Simulation summary

Task: estimate the r²SCAN result for the (011) facet of Pd-Ga-Sn compound Pd2GaSn3 [Pcca].
Answer: surface formation energy 0.8 J m-2

Q: What does r²SCAN give for a (101)-oriented SrSiAs2 surface [I-42d] (remark: may be polar)?
A: The surface formation energy is 0.8 J m-2.

Task: estimate the r2SCAN+rVV10 result for the (010) surface of (C3AsN3F8)3(C3AsN3IF7) [P1].
Answer: surface formation energy 0.1 J m-2

Q: What does r²SCAN give for the (130) surface of Mo3NiB3 [Cmcm] (no spin)?
A: The surface formation energy is 3.0 J m-2.

Q: What does r2SCAN+U give for a (021)-oriented Be2NiAl2GeO8 surface [P2_1/c]?
A: The surface formation energy is 1.9 J m-2.

Task: estimate the r2SCAN+rVV10 result for a (012)-oriented alpha′-P4Se3 surface [Pnma].
Answer: surface formation energy 0.2 J m-2

Q: What does r²SCAN give for a (012)-oriented BaCaSiO4 surface [P2_12_12_1] (remark: perhaps lowered by a distortion)?
A: The surface formation energy is 0.9 J m-2.

Q: What does r²SCAN give for the (171) facet of zirconium gallium germanide (ZrGa2Ge) [Cmcm]?
A: The surface formation energy is 1.3 J m-2.

Task: estimate the r²SCAN result for a (100)-oriented LiSiB surface [Pnma].
Answer: surface formation energy 0.7 J m-2

Q: What does r²SCAN give for a (001)-oriented BeGa2SiN4 surface [Pc] (remark: may be polar)?
A: The surface formation energy is 2.6 J m-2.

Task: estimate the r²SCAN result for the (101) facet of potassium copper tin telluride (KCuSnTe2) [Pnma].
Answer: surface formation energy 0.1 J m-2

Q: What does r²SCAN give for the (110) facet of Mn-Ta-Ga compound Mn2TaGa [Fm-3m]?
A: The surface formation energy is 1.8 J m-2.

Task: estimate the r²SCAN result for the (10-10) surface of Sr4ZrIr2O9 [P321].
Answer: surface formation energy 1.3 J m-2

Q: What does r²SCAN give for the (100) surface of TiFeSi2 [Pbam]?
A: The surface formation energy is 2.0 J m-2.

Q: What does r²SCAN give for the (113) facet of barium silver silicide (Ba2AgSi3) [Fddd]?
A: The surface formation energy is 0.7 J m-2.

Q: What does r2SCAN+rVV10 give for the (101) surface of LaBr2Cl [P21/m]?
A: The surface formation energy is 0.3 J m-2.

Task: estimate the r²SCAN result for a (331)-oriented NbFeSb half-Heusler surface (nonmagnetic calculation) (remark: may be polar).
Answer: surface formation energy 2.2 J m-2

Task: estimate the r²SCAN result for the (116) facet of Ca-Mn-Pt-Al compound CaMnPt6Al2 [I4/mmm].
Answer: surface formation energy 1.4 J m-2

Task: estimate the r2SCAN+rVV10 result for a (110)-oriented GeP2N4 surface [Pna2_1].
Answer: surface formation energy 1.2 J m-2

Q: What does r²SCAN give for the (001) surface of Tm2RuAl [P4/mmm]?
A: The surface formation energy is 1.4 J m-2.

Q: What does r2SCAN+U+rVV10 give for the (111) surface of BiFeO3 [P4mm]?
A: The surface formation energy is 1.2 J m-2.

Task: estimate the r²SCAN result for a (010)-oriented SrSi7P10 surface [P1] (remark: may be polar).
Answer: surface formation energy 0.8 J m-2

Q: What does r²SCAN give for a (10-14)-oriented Zn3Ge5Re4O6N10 surface [R3m] (remark: may be polar)?
A: The surface formation energy is 1.8 J m-2.

Task: estimate the GGA-PBEsol result for the (110) facet of vanadium sulfide (V5S8) [C2/m].
Answer: surface formation energy 0.5 J m-2